Task: estimate the r2SCAN+rVV10 result for barium-doped HfO$_2$, antipolar orthorhombic phase (Pbca), 3.12% of cation sites doped, 1.56% of oxygen sites vacant as compensation (in-plane lattice fixed to the polar phase's (001) plane at -2% biaxial strain, most stable orientation of this phase, one Hf$_{31}$BaO$_{63}$ special quasirandom structure).
Answer: mean Bader charge on Ba atoms 1.53 e, mean Bader charge on Hf atoms 2.72 e and mean Bader charge on O atoms -1.36 e

Q: What does r2SCAN+rVV10 give for barium-doped ZrO$_2$, antipolar orthorhombic phase (Pbca), 3.12% of cation sites doped, 1.56% of oxygen sites vacant as compensation (in-plane lattice fixed to the polar phase's (111) plane at -2% biaxial strain, most stable orientation of this phase, one Zr$_{31}$BaO$_{63}$ special quasirandom structure)?
A: The mean Bader charge on Ba atoms is 1.53 e, the mean Bader charge on Zr atoms is 2.68 e and the mean Bader charge on O atoms is -1.34 e.